Computed values

crystal; system; functional; remark; quadrupole coupling C_Q of ¹¹⁵In [MHz]
low-density a-InGaZnO₄ (ρ = 5.53 g/cm³); "In atom (bonded to 6 O; 3.84 Å from the defect) at an O vacancy (charge 0; the missing O was bonded to 2 Ga and 3 Zn; nearest metals Zn at 1.7 Å, Ga at 1.7 Å, Ga at 2.3 Å, Zn at 2.4 Å and Zn at 2.5 Å)"; LAK on r2SCAN geometries; "such values missed their lab check, which had only other elements; a learned potential made the glass"; -131